Computed values

HSE06 predicts that rhombohedral AgAu3Se2 [R-3m, no. 166] has an average volume per atom of 58 A^3/atom.

r2SCAN+D4 predicts that monoclinic Lu2O(OH)4 [P2_1, no. 4] has an average volume per atom of 10 A^3/atom.

r2SCAN+rVV10 predicts that HgAu2Se2 [C2/m] has an average volume per atom of 26 A^3/atom.

r²SCAN predicts that trigonal V3CrAl2C2 [P3m1, no. 156] has a volumetric mass density of 5.00 g/cm3, an energy above the convex hull of competing phases of 53 meV/atom, an atomisation energy per atom of 5.46 eV per atom and a N(EF) of 0.54 per eV per atom.